DFT results

compound & symmetry & functional & result \\
\hline
tetragonal EuZn$_2$Ge$_2$ (europium zinc germanide) & #139 & r²SCAN & formation energy -0.45 eV per atom \\
monoclinic SnF$_3$ (tin fluoride) & #15 & r²SCAN & electron density of states mass 1.1 m_e; effective density of conduction states at 300 K 2.7e+19 per cm³; distance to the next conduction band 0.50 eV; hole mass 4.8 m_e; hole density of states mass 9.2 m_e; effective density of valence states at 300 K 7e+20 per cm³ \\
Mg3Ga2S6 & R3 & r²SCAN & gap slope with pressure 67.3 meV/GPa; calculated gap slope with log volume -2.83 eV; calculated least direct gap slope with log volume -2.85 eV; hydrostatic bulk modulus 42.1 GPa \\
orthorhombic Gd$_2$GeO$_5$ & #62 & r²SCAN & electrons per atom (filled shells, Gd 5d) 1.1; band centre from the valence band top (filled shells, Gd 5d) -2.53 eV; electrons per atom (filled shells, Gd 4f) 7.1; band centre from the valence band top (filled shells, Gd 4f) -2.21 eV; electrons per atom (filled shells, Ge 4s) 0.6; band centre from the valence band top (filled shells, Ge 4s) -7.15 eV \\
orthorhombic intermetallic Cr$_2$RuIr$_5$ & #38 & r²SCAN & states at Fermi level with spin-orbit coupling 0.69 per eV per atom; cohesive energy with spin-orbit coupling 5.82 eV/atom \\
orthorhombic intermetallic AuSn & #62 & r²SCAN & plasma frequency 7.72 eV; rms Fermi velocity 11.0 ×10⁵ m/s; resistivity times mean free path 9.65 ×10⁻¹⁶ Ω m²; lowest plasma frequency 7.63 eV; highest plasma frequency 7.87 eV; resistivity times mean free path along best axis 9.50 ×10⁻¹⁶ Ω m² \\
triclinic C$_{15}$H$_{16}$INO & #2 & HSE06 & calculated band gap 2.43 eV \\
C8H18Cl3O5Pr & P-1 & r2SCAN+rVV10 shifted to the HSE06 gap & refractive index at long wavelengths 1.65; electronic permittivity 2.71; refractive index at 589 nm 1.66; birefringence at long wavelengths 0.022; birefringence at 589 nm 0.024; Abbe number 55 \\
trigonal CaZnSnF$_6$ (calcium zinc tin fluoride) & #149 & r²SCAN & formation energy -2.97 eV per atom \\
monoclinic AsBaO$_5$Sc & #15 & r2SCAN shifted to the HSE06 gap & refractive index at 589 nm (nearly perpendicular to the bc plane) 1.78; refractive index at 589 nm (along b) 1.84; refractive index at 589 nm (at 6° from c) 1.92 \\
monoclinic BaCuHgF$_6$ (barium copper mercury fluoride) & #5 & r2SCAN shifted to the HSE06 gap & refractive index at long wavelengths 1.53; electronic permittivity 2.35; refractive index at 589 nm 1.54; birefringence at long wavelengths 0.062; birefringence at 589 nm 0.066; Abbe number 62 \\
In2NpBr4F2 & C2/m & r2SCAN+rVV10 & hole mass (at 24° from c) 0.99 m_e; hole mass (along b) 1.3 m_e; hole mass (at 6° from [101]) 2.5 m_e \\